According to DFT (LDA), Ti$_{2}$RhPtSi$_{2}$ (P$\bar{6}$m2, no. 187) (on the lattice of Ti2RhPtGa2) has a density of states within about 0.2 eV of the Fermi level of 0.603 states/eV per atom.
At the DD-RSH-CAM level, BaAlGaO$_{4}$ (Cc, no. 9) shows a computed band gap of 7.33 eV.
At the PET-OMAD-S (machine-learned potential) level, Mg$_{4}$Pt$_{2}$GaSi (P$\bar{6}$m2, no. 187) shows an energy of formation of -0.64 eV per atom.
According to DFT-PBEsol, In2Al3As3P2 (Imm2) (at 6 GPa) has a volume of 22.1 Å³ per atom.
According to DFT-PBEsol, Sr$_{4}$B$_{2}$O$_{6}$BrCl (P3m1, no. 156) has a static permittivity of 9.5.
According to LAK, LaCeIr$_{2}$Ga$_{6}$ (Amm2, no. 38) has a density of states within about 0.4 eV of the Fermi level of 0.915 states/eV per atom.
According to HSE12s, Cs2PbCl2At2 (I4/mmm) (remark: without LO-TO splitting) has a top optical phonon of 99 cm⁻¹.
According to DFT-r2SCAN, zinc-blende ZnS (F-43m) (+4.5% shear strain between [110] and [001]) has a computed band gap of 2.57 eV. In experiments on unstrained ZnS (zincblende, F-43m), the band gap is 3.7 eV (300 K).